compound & space group & functional & result \\
\hline
tetragonal RuTa8 & #139 & Eliashberg theory (on r²SCAN's linear response, with PBEsol's spin-orbit correction) & r2SCAN electronic specific heat coefficient γ, including any spin-orbit correction 34.31 mJ/(mol K²); anisotropic Eliashberg Tc with the r2SCAN functional (incl. SOC correction, if any) 3.7 K; electron-phonon coupling parameter λel-ph 0.68; isotropic Migdal–Eliashberg critical temperature 3.4 K; relative width of the superconducting gap distribution on the Fermi surface in r2SCAN, with any spin-orbit coupling correction 39 %; clean-limit λL (r2SCAN, SOC-corrected where applicable) 47 nm \\
hexagonal Nb2Ti3Ge3 & #193 & r²SCAN with the coupling to phonons & r2SCAN electronic specific heat coefficient γ, including any spin-orbit correction 17.21 mJ/(mol K²) \\